First-principles data

Zn₄Cu₄Pd (space group I4/mmm) / r2SCAN / real part of the dielectric function at 633 nm -14 / imaginary part of the relative permittivity at 633 nm 4.7
Sn3As2P (space group I4/mmm) / r2SCAN / hyperbolic bandwidth 0.00 eV / interband ε2 averaged over 800–2500 nm 4.7